Computed values

Task: estimate the r2SCAN+rVV10 result for MoO<sub>2</sub>I<sub>2</sub> in C2/c, #15 (under 2 GPa).
Answer: V/N 23.4 Å³/atom

Q: What does MACE-MPA-0 (machine-learned potential) give for Al<sub>4</sub>NSb<sub>3</sub> in I-42m, #121 (+1.5% [110] uniaxial strain)?
A: The V/N is 23.5 Å³/atom.

Task: estimate the PET-MAD-S 1.6 (machine-learned potential) result for Ag<sub>2</sub>Ti in P4/nmm, #129.
Answer: V/N 17.2 Å³/atom

Task: estimate the r2SCAN meta-GGA result for KBrF<sub>6</sub> (potassium hexafluorobromate) in R-3m, #166.
Answer: V/N 14.9 Å³/atom

Q: What does HSE06 hybrid DFT give for SnPb4Si3 in Amm2?
A: The V/N is 31.6 Å³/atom.

Q: What does r2SCAN+SOC give for PdSbAs in Pmn2<sub>1</sub>, #31 ((001) in-plane biaxial strain of +1.6%)?
A: The V/N is 21.8 Å³/atom.

Task: estimate the revTPSS result for Hf4SeS in P-6m2.
Answer: V/N 19.7 Å³/atom

Q: What does r2SCAN+D4 give for Cu<sub>2</sub>CaSiSe<sub>4</sub> in I-42m, #121?
A: The V/N is 22.7 Å³/atom.